NbZrSi$_2$ [Pmm2, No. 25], on the lattice of TiNbSi2 / PBEsol / DOS near E$_F$ (about ±0.2 eV) 0.515 states/eV per atom / ⟨v$_F$⟩ 5.457 10⁵ m/s